Simulation summary

## H-terminated Ge(100)-(2×1) (one H per dimer atom), etch step (*Ge)2(*GeH)Ge• + PF5(g) → (*Ge)2(*GeH)GeF + PF4(g) (the dangling bond taking F from PF5), computational cell spanning 1.28 nm² in the surface plane
r2SCAN+rVV10 results
remark: a state is metallic, and so sensitive to the k-mesh; other bonds change too
Ge-F distance at the transition state (a bond that the reaction forms): 2.18 Å
scissile F–P bond length in the transition structure: 2.43 Å